{"formula": "α-cristobalite SiO2(101) with single silanols (one OH per surface Si) at 4.9 per nm²", "case": "reaction O-Fe(C5H5)* + H2O + H2O → O-Fe(OH)* + CpH + H2O (co-reactant's ligand exchange; following O-H* + FeCp2 → O-Fe(C5H5)* + CpH; the grafted Fe is bonded to one O and one OH of the surface), 1.63 nm² surface cell", "xc": "rev-vdW-DF2//r2SCAN+rVV10", "remark": "r2SCAN+rVV10 missed its lab check on barriers", "activation energy from the adsorbed state [eV]": 1.00, "E_TS − E(separated reactants) [eV]": -0.33, "E_b,rev referenced to the adsorbed products [eV]": 1.27, "overall activation energy, largest rise from any state to a later one, with desorption included [eV]": 1.86}